TiN/o-Hf0.5Zr0.5O2/TiN stack in short circuit ((001)-oriented Pca2_1 film, Ti-terminated (111) electrodes), 8 cation planes thick, ordered alloy, rock-salt TiN strained to fit the film, abrupt single-domain model, polarization counted from cubic fluorite, polarized from bottom to top, with one O moved from the film's outermost layer into the electrode at the bottom interface, one per 79 Å², neutral cell / PBEsol with a finer k-mesh on r²SCAN+rVV10 geometries (remark: not checked against measurements; an electrode reconstructed; the vacancy moved or changed its form; the defect is spread over several sites; an unfinished lab check has two electrodes in the wrong order; the film became distorted at an interface) / total-energy change for uptake of that oxygen atom by the electrode 0.45 eV
a shorted capacitor of polar (Pca21) Hf0.5Zr0.5O2 (001) between Si-ended MoSi2(001) electrodes, 8 cation planes thick, ordered alloy, tetragonal MoSi2 strained to fit the film, abrupt single-domain model, polarization counted from cubic fluorite, polarized from bottom to top, with one O moved from the film's outermost layer into the electrode at the top interface, one per 53 Å², neutral cell / r²SCAN+rVV10 (remark: not checked against measurements; an unfinished lab check has two electrodes in the wrong order) / total-energy change for uptake of that oxygen atom by the electrode 4.40 eV